Calculated properties

compound, space group, system, theory, remark, result, observed
CSi3, "P3, #143", -, HSE06@PBE, -, theoretical VBM–CBM gap 0.93 eV, -
In3AlO6, R3, "Hg substituting for In (site 3 of 3), 1 in 12", r2SCAN, -, substitution energy E_sub 5.18 eV, -
Mg2Zn4S3Te3, P3m1, "neutral S-on-Te antisite (site 2 of 3), 36-atom cell", HSE06@PBE, -, theoretical largest Eg near the Fermi energy 1.602 eV; theoretical highest occupied to lowest unoccupied eigenvalue gap 1.602 eV, -
MgHg3S3O, P3m1, -, PBEsol, doubtful, G_VRH 10.87 GPa; polycrystalline Young's modulus (Hill) 30.88 GPa; single-crystal elastic constant C11 76.68 GPa; single-crystal elastic constant C12 56.90 GPa; single-crystal elastic constant C13 53.51 GPa; single-crystal elastic constant C33 99.27 GPa, -
Cd6SSe5, "Cm, #8", "V_Cd[0] (site 4 of 6), 24-atom simulation cell", r2SCAN, -, average outward displacement of the defect's nearest neighbors -0.069 angstrom; maximum change in position of a host atom 0.117 angstrom, -
ordered AlSe0.875S0.125, "Cm, #8", "Si_Al (site 8 of 8), 1 out of 16", PBE+D3(BJ), "doubtful: the moment doesn't fit the electron count, so bands are partly filled on this k-mesh", theoretical largest Eg near the Fermi energy 1.008 eV; theoretical highest occupied to lowest unoccupied eigenvalue gap 0.000 eV, -
HfPtGe2, "Pmn21, #31", "(100) face, 3.9 Å thick", r2SCAN, doubtful: it includes the strain energy of another functional's geometry, surface energy γ 1.26 J m⁻², -
LiAg7, "Fm-3m, #225", "Au_Ag (next to 12 Ag), 1 out of 28", LDA, -, substitution energy E_sub -0.19 eV, -
MgSnBi2, "R3m, #160", -, SevenNet-l3i5 (machine-learned potential), -, single-crystal elastic constant C44 4.43 GPa, -
diamond-cubic Ge, -, -, PBEsol, -, length of lattice vector a 5.676 angstrom; mass density 5.277 g/cm3; mean nearest-neighbour distance 2.458 angstrom; shortest distance between non-H atoms 2.458 angstrom, "a = 5.66 Å (diamond, 300 K), density = 5.33 g/cm³ (300 K)"
Sr3MgNb2O9, P-3m1, -, r2SCAN+rVV10, -, cell volume per atom 12.7 A^3/atom, -
InGa5As6, "P31m, #157", -, SevenNet-l3i5 (machine-learned potential), -, cell volume per atom 24.7 A^3/atom, -
Si2CGe, P3m1, "B substituting for C (site 2 of 2), 12.5% B", r2SCAN, doubtful, DOS within ~0.4 eV of EF 0.095 states/eV per atom, -
SnSSe, -, "As_Se in a sheet, x_As = 14.3%", PW91, doubtful, E_vac − EF 6.00 eV, -
Na2PS3, C2/m, "(110) surface, 16.7 Å film", LDA, -, VBM depth below vacuum 4.82 eV, -
CaMnZn2, "P4/nmm, #129", "(100) face, 4.0 Å thick", PBEsol, -, DOS within ~0.2 eV of EF 0.835 states/eV per atom; spin polarization near the Fermi level -50.26 %; largest on-site spin moment 3.226 Bohr magnetons, -
ZrV2C3, Immm, -, PBEsol, -, theoretical VBM–CBM gap 0.00 eV, -
Heusler ZrCu2Al, "Fm-3m, #225", "(110) face, 4.4 Å thick", PBEsol, -, E_vac − EF 4.32 eV, -
Bi2Te3-type In2Te3, R-3m, "(11-20) surface, 8.6 Å film", PBE, -, surface energy γ 0.24 J m⁻², -
ordered In0.5Ga0.5P0.5Sb0.5, "R3m, #160", -, PET-OMat-S (machine-learned potential), -, formation energy per atom -0.08 eV atom⁻¹, -
SrAg2Hg, "Cmcm, #63", "(001) face, 3.8 Å thick", PBE, -, DOS within ~0.2 eV of EF 0.515 states/eV per atom, -
FeB-type HfSi, -, "(100) face, 10.2 Å thick", PBEsol, -, E_vac − EF 2.90 eV, -
In2VPO8, "Amm2, #38", -, CHGNet 0.3.0 (machine-learned potential), -, vt (polycrystal) 2.444 km/s; θD from the mean sound velocity 342.9 K, -
Mg2Al5, "I4/mmm, #139", -, PBE, -, DOS within ~0.4 eV of EF 0.360 states/eV per atom, -
ordered Cs0.5Rb0.5MgBr1.5I1.5, "P-6m2, #187", -, BLYP+D3, doubtful: the cell and its end members may not have kept one structure, "E_mix (ref. Cs2Mg2Br3I3 and Rb2Mg2Br3I3, both P-6m2) 0.630 meV per atom", -
La3AgSiS7, "P63, #173", "La_i[0], relative to the pure elements, supercell of 24 atoms", r2SCAN, -, defect formation enthalpy ΔHf 1.20 eV, -
orthorhombic CaCl2, Pnnm, "Te substituting for Cl, 1 in 16", PBE+D3(BJ), doubtful: it includes the strain energy of another functional's geometry, substitution energy E_sub 3.74 eV, -
CuAlTe2, "R-3m, #166", "(11-20) face, 4.0 Å thick", r2SCAN, doubtful: it includes the strain energy of another functional's geometry, surface energy γ 0.04 J m⁻², -
WIrRu2O8, "P2/m, #10", -, PBEsol, doubtful: it includes the strain energy of another functional's geometry, "E_mix (ref. WRu3O8 and WIr3O8, both P2/m) 0.043 meV per atom", -
BiSbSeTe2, R3m, "sheet, 3 layers", optB88-vdW, doubtful, VBM depth below vacuum 3.63 eV, -
Zn6Ga2AlBN8, "P1, #1", -, SCAN, -, me* 0.25 m_0, -
Hf2Zr2Ni7Ge6, Fmmm, -, SevenNet-l3i5 (machine-learned potential), -, "G_VRH 59.28 GPa; polycrystalline Young's modulus (Hill) 158.6 GPa; highest zone-center phonon frequency of the computed cell 259.1 1/cm; E_mix (ref. Hf4Ni7Ge6 and Zr4Ni7Ge6, both Im-3m) -0.953 meV per atom", -